First-principles data

Crystal	Symmetry	System	Method	Result
orthorhombic Cu2HgGeSe2Te2	Amm2, No. 38	+3.6% axial strain in the [100] direction	PET-OMAD-S+D3(BJ) (machine-learned potential)	strain energy 4.987 meV/atom; σ (uniaxial, tension positive) 1.804 GPa
monoclinic MgCuAgZn6	Cm, No. 8	ε_biax = +1.5% in the (010) plane	PBEsol	average volume per atom 14.5 Å³ per atom
tetragonal Ba3Sr5Ti8O24	P4/mmm, No. 123	ε_biax = +3% in the (110) plane	r2SCAN	strain component in the direction normal to (110) -1.325 %
monoclinic CuNi3Sn3	Cm, No. 8	-	PET-OMat-S (machine-learned potential)	ΔH_f -0.12 eV/atom
orthorhombic Ca2PdIrIn	Pmmn, No. 59	Pmmn site ordering, fraction of unlike pairs = 0%	PET-OMat-S (machine-learned potential)	average volume per atom 23.0 Å³ per atom
tetragonal Au2CuPbTe4	I-42m, No. 121	-	PET-MAD-S 1.6 (machine-learned potential)	arithmetic mean of the Voigt and Reuss shear moduli 9.85 GPa; E_VRH 27.72 GPa; C11 57.16 GPa; C12 45.88 GPa; C13 46.86 GPa; C33 54.26 GPa
cubic Na3P	Pm-3m, No. 221	-	WC	C44 2.43 GPa; Poisson's ratio (Hill) 0.298; longitudinal wave velocity of the polycrystalline aggregate 4.731 km/s; S-wave velocity of the polycrystalline material 2.540 km/s; θ_D from elastic constants 244.6 K
rhombohedral TlInB2O6	R-3, No. 148	ε_biax = -3% in the (11-20) plane	LDA	average volume per atom 10.5 Å³ per atom